formula	symmetry	theory	remark	top zone-centre optical mode [1/cm]
sodium monouranate	Pbam, #55	DFT (PBEsol)	without LO-TO splitting	747